Calculated properties

an As dangling bond (backed by two Ga and one In) with O in place of the As near the interface of Al2O3 on In0.5Ga0.5As(110), 1.0 Å into the In0.5Ga0.5As from interface 2, the lower (110) face of In0.5Ga0.5As against Al2O3; TASK (remark: one site in one model; the defect moves or rebonds away from this site; a nearby site is lower; a lower state of another sort isn't counted; includes a wider rearrangement of the stack; the same calculation in HSE06 missed its lab check); transition level above valence band of In0.5Ga0.5As (0/-2): 0.17 eV
F migration toward the surface in the N-terminated ε-phase TaN(101̄1) slab, most weakly bound atom of a 4.8 atoms/nm² F adlayer (4 per cell), the rest remaining adsorbed, from its most stable site at a depth of 2.15–4.3 Å to its most stable subsurface site within 2.15 Å of the surface; r2SCAN+rVV10 + harmonic transition-state theory on rescaled rev-vdW-DF2 geometries and vibrations (remark: not checked against measurements; the saddle leads to a state with a displaced host atom); log10 of the rate constant in s⁻¹ (200 °C): -1.7; log10 of the rate constant in s⁻¹ (300 °C): 0.9; log10 of the rate constant in s⁻¹ (400 °C): 2.7
ZnSe, substitutional rhenium impurity at the zinc site (Re_Zn), μ_Re = 0 eV and μ_Zn = 0 eV, referenced to the elements; r2SCAN with HSE06 band edges (remark: an unsure finite-size correction; not checked against measurements); formation energy with Fermi level at valence band top (charge +3): 2.47 eV
AlN, substitutional arsenic impurity at the aluminum site (As_Al), defect charge -1, spin moment 1 μB, n_def = 1×10²⁰ cm⁻³, scattering by free carriers excluded, direction-averaged; PBEsol (partly with r2SCAN force constants) + T-matrix and Boltzmann transport (remark: the same calculation in r2SCAN missed its lab check on dopants that give free carriers; the defect's scattering is probably a little low; leaves out scattering by the defect's spin or reorientation; from a small supercell, whose images affect the defect strongly); reduction of the lattice thermal conductivity at 300 K: 70 %; added thermal resistivity at 300 K: 7.5 m K/kW